Compound, Space group, Case, Theory, Result
Pt2Li, "Fd-3m, cubic", "wavelength: 633, thickness: 10", "PBEsol, from the optical spectrum", plasma frequency of the Drude term 5.58 eV
YSF, "Pnma, orthorhombic", -, r2SCAN, compression modulus 88 GPa
SnRb2O2, "P212121, orthorhombic", -, "r2SCAN+rVV10 with independent particles and HSE06's gap, where absorption reaches 1 per μm", E(α = 1 μm⁻¹) 3.08 eV
InSiP2N5, P212121, -, r2SCAN, calculated Kane parameter E_p for the transition across the lowest direct bandgap 0.33 eV
Rb2NiCl6, Fm-3m, -, r2SCAN+rVV10, net magnetic moment μ 0.00 μB/atom
ScSiB3O8, "P21/c, monoclinic", -, r2SCAN, mass per unit volume 3.35 g cm⁻³; formation energy ΔE_cp relative to the most competing phases 45 meV per atom; cohesive energy (E_coh) 6.74 eV/atom
RhAgF4, "P2/m, monoclinic", -, r2SCAN, volume 14.2 Å³ per atom
HgCs2Se2, "Pbam, orthorhombic", -, "r2SCAN, of the electrons alone", birefringence Δn 0.345; refraction index 1.978
CoAgBaF6, "P1, triclinic", -, r2SCAN+U, volume 13.8 Å³ per atom
CsZn4P3, P4/mmm, -, r2SCAN, calculated band-gap energy 0.39 eV
Ba2PdZrO6, Fm-3m, -, r2SCAN, total (electronic + ionic) dielectric constant 24.2
Be2CuNi, "Fm-3m, cubic", -, r2SCAN, net magnetic moment μ 0.00 μB/atom